DFT results

AgCuSn(110) (F-43m) (slab thickness = 10.7 Å) was studied in HSE12s, where its calculated band gap equals 0.0 eV.
Within HSE, Cd3S3TeZn(010) (Cm) (slab thickness = 8.3 Å) is found to have a calculated band gap of 2.7 eV.
Co3Fe (Pm-3m) was studied in r²SCAN, where its calculated band gap equals 0.0 eV.
CdLi2Se3SiTe (Cm) was studied in HSE, where its calculated band gap equals 2.4 eV.
Within r²SCAN, GeMg2O6Si (C2/m) is found to have a calculated band gap of 4.5 eV.
Within GGA-PBEsol, the (100) surface of Sc2NbSi2 (P4/mbm) (13.7 Å film) is found to have a calculated band gap of 0.0 eV.
Within GGA-PBEsol, a (110) surface slab of PdPtSc2 (thickness of about 9 Å, with substitution of the outermost Pd by Ru) is found to have a calculated band gap of 0.0 eV.
Within r²SCAN, MnSn(10-11) (P6/mmm) (slab thickness = 7.4 Å) is found to have a calculated band gap of 0.0 eV.